Compound	Space group	Case	Theory	Remark	Result
Ta$_3$O$_7$F(131) slab	#65	terminated by half a plane of OF over 2 O	DFT-r2SCAN	-	calculated band gap energy at the crystal face 2.18 eV
Lu$_2$BaO$_4$(001) slab	#62	terminated by O over BaO	DFT-r2SCAN	-	surface energy σ 1.01 J/m²
ordered Hf$_{0.25}$Zr$_{0.75}$O$_2$	#121	Hf interstitial	r2SCAN with HSE06 band edges	further charges may be stable	(1+/0) donor level above the valence band 4.41 eV; donor ionization energy (1+/0) 1.41 eV
trirutile zinc tantalate	-	neutral missing Ta atom, Ta-rich	DFT-r2SCAN	-	ΔE$_f$ without atomic relaxation 19.83 eV; change in net magnetic moment 1 Bohr magnetons
β-gallium oxide	#12	complex formed by Fe at the Ga position and In at the Ga position	DFT-HSE06	-	(1+/0) donor level above the valence band 0.68 eV; donor ionization energy (1+/0) 3.50 eV; acceptor ionization energy (0/1-) 3.77 eV; (0/1-) acceptor level below the conduction band 0.41 eV
lanthanum oxyorthosilicate (La$_2$SiO$_5$)	#15	missing O atom, Wyck. 8f, x/a = 0.02, y/b = 0.09, z/c = 0.89	r2SCAN with HSE06 band edges	further charges may be stable	(1-/2-) double acceptor level above the valence band 6.08 eV; (1-/2-) double acceptor level below the conduction band 0.20 eV
InMn$_3$C(100) slab	#221	terminated by MnIn over Mn$_2$C	DFT-r2SCAN	-	WF 4.33 eV
alpha-Ga$_4$GeO$_8$	-	Ge-on-Ga antisite defect, Wyckoff position 4i (0.46, 0, 0.28), at the chemical potential limit that most favours the defect	r2SCAN with HSE06 band edges	-	formation energy with the Fermi level at midgap -0.76 eV